When an ultrathin sheet of AgBP2S6 (-0.75% biaxial strain in its plane) is calculated with PBE, the min. optical phonon freq. at Γ (imag. as negative) is 41.33 cm^-1.
When ordered Si0.5Ge0.5 (P3m1) (at 1 GPa) is calculated with GFN1-xTB (tight binding), the min. optical phonon freq. at Γ (imag. as negative) is 47.09 cm^-1.
When MgSiN2 (R3m) is calculated with PBEsol, the min. optical phonon freq. at Γ (imag. as negative) is 198.0 cm^-1, the relative permittivity ε_r (electronic contribution, averaged over directions) is 4.830 and the mean long-wavelength refractive index is 2.198.
When ordered Zr0.5Hf0.5N (P4/mmm) is calculated with PET-MAD-S 1.6 (machine-learned potential), the min. optical phonon freq. at Γ (imag. as negative) is 147.4 cm^-1.
We ran PBE on hexagonal tungsten monocarbide (P-6m2) (-1.5% biaxial strain in the (0001) plane) and found that its min. optical phonon freq. at Γ (imag. as negative) is 593.2 cm^-1.
When rock-salt stannous selenide (Fm-3m) (-2.4% biaxial strain in the (110) plane) is calculated with PBE, the min. optical phonon freq. at Γ (imag. as negative) is -33.53 cm^-1.
When Cd2HgS2Se (P3m1) is calculated with vdW-DF-cx, the min. optical phonon freq. at Γ (imag. as negative) is 21.31 cm^-1.
We ran MACE-MPA-0 (machine-learned potential) on Cu9InSnSb (P4mm) and found that its min. optical phonon freq. at Γ (imag. as negative) is 50.65 cm^-1.
We ran SevenNet-l3i5 (machine-learned potential) on ordered Ta0.4Nb0.6C (C2/m) and found that its min. optical phonon freq. at Γ (imag. as negative) is 76.12 cm^-1.
When SiGeP2O (P21) is calculated with SevenNet-l3i5 (machine-learned potential), the min. optical phonon freq. at Γ (imag. as negative) is 80.13 cm^-1.
We ran AM05 on an ultrathin sheet of NbTe2 (niobium(IV) telluride) and found that its min. optical phonon freq. at Γ (imag. as negative) is 93.30 cm^-1.
We ran PBEsol on BaAl2HfO6 (R32) (on the lattice of BaAl2TiO6) and found that its min. optical phonon freq. at Γ (imag. as negative) is -242.2 cm^-1.
We ran PBEsol on C3Si (P3m1) and found that its min. optical phonon freq. at Γ (imag. as negative) is 318.3 cm^-1, its relative permittivity ε_r (electronic contribution, averaged over directions) is 7.329 and its mean long-wavelength refractive index is 2.707.
When TiZrBa2O6 (P4mm) is calculated with LDA, the min. optical phonon freq. at Γ (imag. as negative) is -260.9 cm^-1, the relative permittivity ε_r (electronic contribution, averaged over directions) is 5.710 and the mean long-wavelength refractive index is 2.389.
When ordered AlP0.5As0.5 (Pm) (on the lattice of Ga2PAs) is calculated with PET-OMat-S (machine-learned potential), the min. optical phonon freq. at Γ (imag. as negative) is 69.54 cm^-1.
We ran SevenNet-0 (machine-learned potential) on IrVZrSi2 (I-4m2) and found that its min. optical phonon freq. at Γ (imag. as negative) is 99.55 cm^-1.
We ran PET-OMAD-S (machine-learned potential) on Zr3PbO4F6 (Fm-3m) (at 12 GPa) and found that its min. optical phonon freq. at Γ (imag. as negative) is 68.80 cm^-1.
We ran PBE on ZnSe (zinc monoselenide) (P63mc) (on the lattice of ZnS) and found that its min. optical phonon freq. at Γ (imag. as negative) is 27.45 cm^-1.
We ran LDA on CrF2 (P21/c) (+2.4% biaxial strain in the (100) plane) and found that its min. optical phonon freq. at Γ (imag. as negative) is 44.02 cm^-1.
We ran PBE on B2S2Te (I41md) (at 3 GPa) and found that its min. optical phonon freq. at Γ (imag. as negative) is 95.79 cm^-1, its relative permittivity ε_r (electronic contribution, averaged over directions) is 8.701 and its mean long-wavelength refractive index is 2.950.
We ran CHGNet 0.3.0 (machine-learned potential) on SnSi7 (Amm2) (+2% biaxial strain in the (001) plane) and found that its min. optical phonon freq. at Γ (imag. as negative) is 68.57 cm^-1.
When CuInO2 (copper indium oxide) (P63/mmc) (on the lattice of CuGaO2) is calculated with PBEsol, the min. optical phonon freq. at Γ (imag. as negative) is -44.33 cm^-1, the relative permittivity ε_r (electronic contribution, averaged over directions) is 5.775 and the mean long-wavelength refractive index is 2.403.
We ran r2SCAN on TaNi2 (I4/mmm) and found that its min. optical phonon freq. at Γ (imag. as negative) is 175.1 cm^-1.
We ran MACE-MPA-0 (machine-learned potential) on RuTeSe (Pmn21) and found that its min. optical phonon freq. at Γ (imag. as negative) is 95.24 cm^-1.